Simulation summary

Task: estimate the HSE06@PBE result for an atomically thin sheet of monoclinic ordered Hf0.5Zr0.5SSe (Cm, no. 8) (3L) (remark: doubtful).
Answer: ionization potential 6.18 eV

Q: What does r²SCAN+D3(BJ) give for a (11-20)-oriented trigonal ordered Cd0.5Zn0.5Te surface (P3m1, no. 156) (8.8 Å slab)?
A: The ionization potential is 5.64 eV.

Q: What does LDA give for a sheet of Bi2Te2Se (R-3m) (2 layers)?
A: The ionization potential is 5.28 eV.

Task: estimate the PBEsol result for a sheet of Bi3SbTe6.
Answer: ionization potential 5.23 eV